Calculated properties

| Crystal | Space group | Method | Remark | Mixing enthalpy with respect to Fm-3m MgO and Fm-3m BaO [meV atom⁻¹] |
|---|---|---|---|---|
| cubic Mg3BaO4 | Pm-3m, #221 | r²SCAN | doubtful: the cell and its end members may not have kept one structure | 711.8 |